Simulation summary

formula & space group & theory & result \\
\hline
Ni2CoV3(PO4)6 & P1 & r2SCAN+U & nearest-neighbour bond length d(P–O) 1.48 Å; nearest-neighbour bond length d(V–O) 1.84 Å; nearest-neighbour bond length d(Co–O) 1.97 Å; nearest-neighbour bond length d(Ni–O) 2.08 Å \\
intermetallic V3Ni12Ga & P4/mmm & r2SCAN meta-GGA & nearest-neighbour bond length d(V–Ni) 2.44 Å; minimum Ni–Ni interatomic distance 2.47 Å; nearest-neighbour bond length d(Ni–Ga) 2.49 Å \\
Cd2As3I & C2/c & r2SCAN+rVV10 & minimum As–As interatomic distance 2.42 Å; nearest-neighbour bond length d(Cd–As) 2.65 Å; nearest-neighbour bond length d(Cd–I) 3.00 Å \\
intermetallic SrPd6Pt6 & Immm & r2SCAN meta-GGA & minimum Pt–Pt interatomic distance 2.64 Å; nearest-neighbour bond length d(Pd–Pt) 2.65 Å; minimum Pd–Pd interatomic distance 2.71 Å; nearest-neighbour bond length d(Sr–Pd) 3.17 Å \\